DFT results

Crystal & Space group & System & Theory & Result \\
\hline
KGaH4 (potassium gallium hydride) & Pnma, No. 62 & - & hybrid DFT (HSE06) & calculated smallest valence-to-conduction band separation at the same k-point 6.35 eV \\
MoMnB3 & Cmcm & - & DFT (r2SCAN) & cell volume per atom 9 Å^3/atom \\
Ba(OCN)I & Pnma, No. 62 & (100) surface & DFT (r2SCAN) & IP 6.1 eV \\
Mn5Fe intermetallic & Cmmm, No. 65 & - & DFT (r2SCAN) & cell volume per atom 14 Å^3/atom \\
LiAgF2 (lithium silver fluoride) & R-3m, No. 166 & - & AFQMC on the volume (with the RPA's size correction) & AFQMC bulk modulus 56.3 GPa; V_AFQMC 12.17 Å^3/atom; auxiliary-field quantum Monte Carlo correction to the volume 2.7 % \\
orthorhombic TeF6 & - & - & hybrid DFT (HSE06) & calculated smallest valence-to-conduction band separation at the same k-point 7.16 eV \\
Ti2SnO6 (titanium tin oxide) & P-31m, No. 162 & - & r2SCAN, harmonic & minimum optical phonon frequency at q = 0 (r2SCAN, imaginary given as negative) -27 cm⁻¹; frequency of the top phonon branch at Γ at the r2SCAN level, ignoring LO-TO splitting 743 cm⁻¹; minimum r2SCAN phonon frequency at cell-doubling zone-boundary points (negative if imaginary) 48 cm⁻¹; largest imaginary phonon frequency (r2SCAN, given as negative, 0 if none) -27 cm⁻¹; maximum phonon frequency (r2SCAN) 770 cm⁻¹ \\
CdIn2SnAs4 (cadmium indium tin arsenide) & I-42m, No. 121 & - & DFT (r2SCAN) & enthalpy of formation -0.3 eV/atom \\
LaP3O9·3H2O & P-6, No. 174 & - & r2SCAN+rVV10 & net spin moment 0.0 μ_B/atom \\
Zr2Co2Zn intermetallic & P4/mbm, No. 127 & - & DFT (r2SCAN) & enthalpy of formation -0.2 eV/atom \\
K5Sc3F14 (potassium scandium fluoride) & P4/mnc, No. 128 & - & DFT (r2SCAN) & calculated energy gap 7.1 eV \\
Zr2Mo2C3 & C2/m & (001) surface & DFT (r2SCAN) & workfunction 4.0 eV \\
TiCoNi2 intermetallic & Amm2, No. 38 & - & DFT (r2SCAN) & shear modulus G 99 GPa; Young's modulus of elasticity 255 GPa \\
Ni2V4O9 (nickel vanadium oxide) & Cc, No. 9 & - & r2SCAN+U & energy of the lowest non-altermagnetic order relative to the lowest altermagnetic order -7.8 meV per magnetic atom \\
LiMgAuSn intermetallic & F-43m, No. 216 & - & r2SCAN+rVV10 & ρ 8.02 g/cm3; E_compound − E_competing phases 66 meV per atom; cohesive energy E_c 3.10 eV/atom; total DOS at the Fermi energy 0.13 per eV per atom \\
Ti3Fe2Be intermetallic & P4/mmm, No. 123 & - & DFT (r2SCAN) & ρ 5.79 g/cm3; E_compound − E_competing phases 6 meV per atom; cohesive energy E_c 4.74 eV/atom; total DOS at the Fermi energy 0.15 per eV per atom \\